Within r2SCAN+rVV10, ScRh2Ag (P4/mmm) is found to have an electronic DOS in a window of about ±0.2 eV centered on the Fermi energy of 1.164 states/eV per atom and an average Fermi velocity of 3.104 10⁵ m/s. MgPt (P4/mmm) was studied in r2SCAN+SOC, where its electronic DOS in a window of about ±0.2 eV centered on the Fermi energy equals 0.219 states/eV per atom. YFe2S3 (P-3m1) was studied in DFT (r2SCAN) (remark: not the ground state), where its electronic DOS in a window of about ±0.2 eV centered on the Fermi energy equals 0.448 states/eV per atom, its degree of spin polarisation around EF equals -99.97 %, its elastic modulus C11 equals 37.67 GPa, its elastic modulus C12 equals 166.8 GPa, its elastic modulus C13 equals 34.78 GPa and its elastic modulus C33 equals 95.99 GPa. Within WC, BaSrZnGa (R3m) is found to have an electronic DOS in a window of about ±0.2 eV centered on the Fermi energy of 1.079 states/eV per atom and an average Fermi velocity of 2.267 10⁵ m/s. Within TM, WNb6Pd (I4/mmm) is found to have an electronic DOS in a window of about ±0.2 eV centered on the Fermi energy of 0.758 states/eV per atom. W5Pt (Cmmm) was studied in BEEF-vdW, where its electronic DOS in a window of about ±0.2 eV centered on the Fermi energy equals 0.907 states/eV per atom. Within DFT-PBEsol, Ta5Pt (Cmmm) is found to have an electronic DOS in a window of about ±0.2 eV centered on the Fermi energy of 0.759 states/eV per atom, a VRH shear modulus G of 78.74 GPa, a Young's modulus (Voigt–Reuss–Hill average) of 211.8 GPa, a Poisson's ratio (Hill) of 0.345, a polycrystalline longitudinal sound velocity of 4.321 km/s and a polycrystalline transverse sound velocity of 2.101 km/s. LaRuCuB2 (I-4m2) was studied in HSE12s, where its electronic DOS in a window of about ±0.2 eV centered on the Fermi energy equals 0.353 states/eV per atom, its VRH shear modulus G equals 78.19 GPa, its Young's modulus (Voigt–Reuss–Hill average) equals 196.0 GPa, its elastic modulus C11 equals 268.3 GPa, its elastic modulus C12 equals 100.5 GPa and its elastic modulus C13 equals 77.00 GPa. Y2PtZn (Amm2) was studied in BEEF-vdW, where its electronic DOS in a window of about ±0.2 eV centered on the Fermi energy equals 0.860 states/eV per atom and its average Fermi velocity equals 2.987 10⁵ m/s. nickel digermanide (I4/mcm) was studied in DFT-PBEsol, where its electronic DOS in a window of about ±0.2 eV centered on the Fermi energy equals 0.466 states/eV per atom, its isotropically averaged Drude plasma energy equals 5.827 eV, its Drude plasma frequency for light polarized in the basal plane equals 6.008 eV, its c-axis unscreened plasma energy equals 5.445 eV, its ρ × λ (directional average) equals 9.656 10⁻¹⁶ Ω m² and its basal-plane ρλ equals 9.101 10⁻¹⁶ Ω m². Within DFT-PBEsol, La2AsSe (P4/mmm) is found to have an electronic DOS in a window of about ±0.2 eV centered on the Fermi energy of 0.389 states/eV per atom, an average Fermi velocity of 6.603 10⁵ m/s, a VRH shear modulus G of 41.77 GPa, a Young's modulus (Voigt–Reuss–Hill average) of 105.8 GPa, an elastic modulus C11 of 128.4 GPa and an elastic modulus C12 of 78.35 GPa. ZrNiSi2 (P4/nmm) (at the lattice parameters of TiNiSi2) was studied in DFT (r2SCAN), where its electronic DOS in a window of about ±0.2 eV centered on the Fermi energy equals 0.543 states/eV per atom.